Simulation summary

According to r2SCAN, LaMg2Ge2 (P4/mmm) has a formation energy per atom of -0.6 eV atom⁻¹. According to r2SCAN, LaAg6Al2 (P4/mmm) has a formation energy per atom of -0.2 eV atom⁻¹. At the r2SCAN level, tetragonal Sn<sub>4</sub>Zn<sub>3</sub>MgSr<sub>2</sub> (P-4m2) shows a formation energy per atom of -0.4 eV atom⁻¹. At the r²SCAN+rVV10 level, triclinic C<sub>16</sub>H<sub>16</sub>ClNO<sub>2</sub> (P-1) shows a formation energy per atom of -0.1 eV atom⁻¹. According to r2SCAN, hexagonal ordered Rb<sub>0.5</sub>Na<sub>0.5</sub>Tl<sub>2</sub> (P6/mmm) has a formation energy per atom of -0.1 eV atom⁻¹. At the r2SCAN level, tetragonal Ir<sub>8</sub>Ni (I4/mmm) shows a formation energy per atom of 0.0 eV atom⁻¹. At the r²SCAN+rVV10 level, monoclinic PbCs<sub>4</sub>S<sub>3</sub> (P2<sub>1</sub>) shows a formation energy per atom of -1.2 eV atom⁻¹. At the r2SCAN level, Pt12Zn3Al (P4/mmm) shows a formation energy per atom of -0.5 eV atom⁻¹. At the r²SCAN+U+rVV10 level, TlYCrCl6 (C2) shows a formation energy per atom of -1.9 eV atom⁻¹. Measurements on HfCl3 (phase not stated) find a formation enthalpy of -778 kJ/mol. At the r²SCAN+rVV10 level, hexagonal HfCl<sub>3</sub> (P6<sub>3</sub>/mcm) shows a formation energy per atom of -2.0 eV atom⁻¹. According to r2SCAN, BaInSn4 (Immm) has a formation energy per atom of -0.3 eV atom⁻¹. According to r2SCAN, Hf2CoIrBi2 (Pm) has a formation energy per atom of -0.5 eV atom⁻¹. At the r2SCAN level, tetragonal SnPbCs (P4/nmm) shows a formation energy per atom of -0.3 eV atom⁻¹. According to r²SCAN+rVV10, monoclinic NpK<sub>2</sub>S<sub>3</sub> (C2/m) has a formation energy per atom of -1.8 eV atom⁻¹. At the r2SCAN level, trigonal Zn<sub>2</sub>Pt<sub>2</sub>MgSr (P-3m1) shows a formation energy per atom of -0.7 eV atom⁻¹. According to r²SCAN+U, monoclinic CrRbF<sub>4</sub> (C2/c) has a formation energy per atom of -3.1 eV atom⁻¹. According to r²SCAN+rVV10, RbK3Au2Sb2 (Pm) has a formation energy per atom of -0.6 eV atom⁻¹. At the r2SCAN level, rhombohedral MnMgTl<sub>2</sub>O<sub>6</sub> (R3) shows a formation energy per atom of -1.6 eV atom⁻¹. At the r2SCAN level, tetragonal InCu<sub>3</sub>Ba<sub>2</sub>Ge<sub>4</sub> (P-4m2) shows a formation energy per atom of -0.3 eV atom⁻¹. According to r²SCAN+U, rhombohedral UErCa<sub>2</sub>O<sub>6</sub> (R3) has a formation energy per atom of -3.6 eV atom⁻¹. At the r2SCAN level, Pr2Fe2O3S2 (I4/mmm) shows a formation energy per atom of -2.2 eV atom⁻¹. According to r²SCAN+rVV10, monoclinic Sc<sub>2</sub>Te<sub>3</sub> (P2<sub>1</sub>/m) has a formation energy per atom of -1.4 eV atom⁻¹. At the r2SCAN level, monoclinic Rb<sub>3</sub>AsO<sub>3</sub>S (P2<sub>1</sub>/m) shows a formation energy per atom of -1.7 eV atom⁻¹. According to r²SCAN+rVV10, C8H11N4NaO8 (P-1) has a formation energy per atom of -0.8 eV atom⁻¹. According to r2SCAN, orthorhombic UCuPb<sub>2</sub>S<sub>5</sub> (Cmc2<sub>1</sub>) has a formation energy per atom of -1.0 eV atom⁻¹. At the r²SCAN+U level, RbIn2NpI6 (R3) shows a formation energy per atom of -1.1 eV atom⁻¹. At the r²SCAN+rVV10 level, K2Mg3S4 (P2/c) shows a formation energy per atom of -1.6 eV atom⁻¹. At the r2SCAN level, TiMo2Ga (Ama2) shows a formation energy per atom of -0.3 eV atom⁻¹. According to r2SCAN, tetragonal Ni<sub>2</sub>YGe<sub>2</sub> (P4/nmm) has a formation energy per atom of -0.7 eV atom⁻¹. According to r2SCAN, Au8Zn5Ga (I-4) has a formation energy per atom of -0.1 eV atom⁻¹. According to r2SCAN, tetragonal MgSr<sub>2</sub>Ba<sub>2</sub> (I4/mmm) has a formation energy per atom of 0.0 eV atom⁻¹. According to r²SCAN+rVV10, rhombohedral HfNCl (R-3m) has a formation energy per atom of -2.2 eV atom⁻¹.